TASK run on Mo2SSe2Te, Sb(Te) in a sheet, with 25% antimony (remark: doubtful) finished: ionization energy = 5.29 eV
rev-vdW-DF2 run on MoVS3Se (Cm, #8) finished: D(E) averaged from about 0.4 eV below to about 0.4 eV above E_F = 0.364 states/eV per atom, degree of spin polarisation around E_F = -18.60 %, maximum local spin moment = 0.618 Bohr magnetons
DFT-r2SCAN run on Ba3FeNb2O9 (P-3m1) finished: D(E) averaged from about 0.4 eV below to about 0.4 eV above E_F = 0.131 states/eV per atom, degree of spin polarisation around E_F = -98.00 %, elastic stiffness constant C11 = 195.4 GPa, elastic stiffness constant C12 = 125.1 GPa, elastic stiffness constant C13 = 116.9 GPa, elastic stiffness constant C33 = 271.5 GPa
B1WC run on NpLi4O5 (I4/m, #87) finished: computed energy gap between occupied and unoccupied states = 3.375 eV, maximum local spin moment = 1.191 Bohr magnetons
PET-OMAD-S (machine-learned potential) run on Zr3HfSb2P2 (Cm, #8) finished: volume = 20.5 A^3/atom
r2SCAN+rVV10 run on Sn3Ge2Se10 (P-3m1, #164) (remark: doubtful: it relaxed to a cell whose proportions differ from the given one's by over 8%) finished: D(E) averaged from about 0.4 eV below to about 0.4 eV above E_F = 0.179 states/eV per atom
DFT-r2SCAN run on GaNi7As2 (I4/mmm, #139), Si(As), site fraction 1/10 finished: D(E) averaged from about 0.4 eV below to about 0.4 eV above E_F = 0.555 states/eV per atom
DSH run on Y3Sc2AlIn2N8 (P2/m) finished: computed energy band gap = 2.43 eV
vdW-DF-cx run on TaTi3Ge2Si6 (C222, #21), Si(Ge)^×, 24-atom host supercell, chemical potentials taken from the elemental phases (remark: doubtful: it includes the strain energy of another functional's geometry) finished: ΔE_f = -0.37 eV
HSE06+D3(BJ) run on Zr2IBr5 (Amm2, #38), Te(I), site fraction 1/4 finished: computed energy gap between occupied and unoccupied states = 0.000 eV
DFT-PBEsol run on TiSiO4 (P-421m), (001) surface, 5.7 Å film finished: computed minimum direct band gap = 2.640 eV
HISS run on CuNaBrI(11-20) surface (P3m1, #156), 4.3 Å slab finished: computed energy band gap = 4.29 eV
DFT-PBEsol run on AlPtSc (Pnma, #62), Sc(Pt)^×, 24-atom host supercell, chemical potentials taken from the elemental phases finished: ΔE_f = 4.11 eV
LMBJ run on GaSO3H (P-1, #2) finished: electron effective mass = 1.20 m0
DFT-HSE06 run on AlInAsSb(110) surface (Pmn2_1, #31), 15.0 Å slab finished: computed energy band gap = 1.53 eV
TPSSh run on B-niobia (C2/c, #15), Ge(Nb), site fraction 1/8 finished: computed energy gap between occupied and unoccupied states = 1.671 eV, total magnetic moment per cell = 1 Bohr magnetons, maximum local spin moment = 0.686 Bohr magnetons